crystal; space group; system; method; remark; result
C₁₀H₁₂N₂O₈S₂; P1̄; +2% biaxial strain in the (001) plane, other dimensions held; rVV10; -; "strain energy 0.887 meV/atom; ⟨σ_∥⟩ (tension positive) 0.621 GPa"
HfTa₂VC₃; R3m; +2% biaxial strain in the (0001) plane; MACE-MPA-0 (machine-learned potential); -; "strain energy 15.49 meV/atom; ⟨σ_∥⟩ (tension positive) 10.01 GPa"
chalcopyrite CdGeP2; I-42d; +4.5% biaxial strain in the (001) plane; GGA-PBEsol; -; "strain energy 24.08 meV/atom; ⟨σ_∥⟩ (tension positive) 3.693 GPa"
indium antimonide (InSb); Pmna; -1.5% uniaxial strain along [001]; HSE; doubtful; strain energy 1.476 meV/atom